| compound | system | method | remark | energy change on moving the solute from a substitutional site in bulk CoSi2 to the segregation site [eV] |
|---|---|---|---|---|
| Si substituting for Co at the Σ5 (310)[001] symmetric tilt grain boundary in fluorite CoSi2 | in place of an cobalt atom 1.3 Å from the boundary plane, one antisite atom per 0.89 nm² | DFT-r2SCAN | not checked against measurements | -0.03 |